Calculated properties

YScInN3 (Imm2, orthorhombic) / r2SCAN+rVV10 / calculated lowest direct band-gap energy E_dir 1.966 eV
ZnSiPSb (Cc, monoclinic), -1.5% (001) biaxial strain / PBEsol / calculated lowest direct band-gap energy E_dir 0.909 eV
Y3ScO6 (R-3, rhombohedral), ε_[11-20] = +1%, uniaxial / HSE06 / calculated lowest direct band-gap energy E_dir 6.204 eV
LaYCN2O2 (P3m1, trigonal), under an applied pressure of 15 GPa / GW (G0W0@PBE) / calculated lowest direct band-gap energy E_dir 5.256 eV
CaAl2B2O7 (R32), at 2 GPa / HSEsol / calculated lowest direct band-gap energy E_dir 6.516 eV
Ga2Al2PAs3 (P3m1, trigonal) / PBE0 / calculated lowest direct band-gap energy E_dir 2.545 eV
2H-AgAlO2 / B3PW91 / calculated lowest direct band-gap energy E_dir 4.461 eV
CaS2 (Cmcm, orthorhombic) / WC / calculated lowest direct band-gap energy E_dir 1.482 eV
PbCd2S3 (Imm2, orthorhombic), uniaxially strained by +4.5% along [001], zero transverse strain / HISS / calculated lowest direct band-gap energy E_dir 2.923 eV
Al6BAs7 (R3m, rhombohedral), constrained to the Al6BP7 lattice / HSE06 / calculated lowest direct band-gap energy E_dir 1.371 eV
PbLaS2F (P4/nmm) / r2SCAN / calculated lowest direct band-gap energy E_dir 0.883 eV
LiY2AuO2Te2 (P-4m2, tetragonal), ε_[100] = +2.4%, uniaxial / HSE06 / calculated lowest direct band-gap energy E_dir 1.940 eV / elastic strain energy 4.036 meV per atom / uniaxial stress (tension positive) 2.708 GPa
BaGe2F6 (Immm, orthorhombic) / optB88-vdW / calculated lowest direct band-gap energy E_dir 4.326 eV
ICl3 (P-1, triclinic) / rVV10 / calculated lowest direct band-gap energy E_dir 1.286 eV
Ba4N2HI (R-3m, rhombohedral) / HSE06 / calculated lowest direct band-gap energy E_dir 2.056 eV / reciprocal of the direction-averaged inverse hole effective mass 1.369 m₀ / Hill shear modulus 18.62 GPa / aggregate Young's modulus Y (VRH) 47.68 GPa / second-order elastic constant C11 64.70 GPa / second-order elastic constant C12 27.83 GPa
chalcopyrite AgInTe2, under an applied pressure of 2 GPa / rMS-RPBEl / calculated lowest direct band-gap energy E_dir 0.291 eV; vs experiment: AgInTe2 (I-42d) at ambient pressure: smallest direct gap 1.12 eV (300 K, absorption)